Simulation summary

According to HISS + transition-state theory with a kT/h prefactor, an O vacancy near the interface of amorphous Y2O3 on amorphous SiO2 (1.3 Å into the amorphous Y2O3 from interface 1, total charge 0, reaction: among the atoms of the O vacancy + H2, a step that breaks Y-O, Y-H, Y-O and Y-H and forms Y-H, Y-O, Y-H and Y-H) (remark: one path at one site in one model; a more direct path may be much lower; an end point may not be fully relaxed; more than one step, with one saddle converged; not checked against measurements) has an order of magnitude, log10(k/s⁻¹), of the forward rate with zero-point vibrational energy correction at 125 °C of -6.4 and an order of magnitude, log10(k/s⁻¹), of the forward rate with zero-point vibrational energy correction at 400 °C of 1.7. At the HSE06 + transition-state theory with a kT/h prefactor level, a regular Si-N bond near the interface of nitrided SiO2 on the polar faces of 4H-SiC (1.6 Å into the amorphous SiO2 from interface 1, the Si face, (0001), of 4H-SiC against nitrided SiO2, total charge 0, reaction: Si-N + HF → Si-F + H-N) (remark: one path at one site in one model; may include a change elsewhere in the stack; not checked against measurements) shows an order of magnitude, log10(k/s⁻¹), of the forward rate with zero-point vibrational energy correction at 125 °C of -1.6, an order of magnitude, log10(k/s⁻¹), of the forward rate with zero-point vibrational energy correction at 400 °C of 4.6, a zero-point-corrected log10 of the reverse reaction rate in s⁻¹ at 125 °C of -1.9 and a zero-point-corrected log10 of the reverse reaction rate in s⁻¹ at 400 °C of 4.4.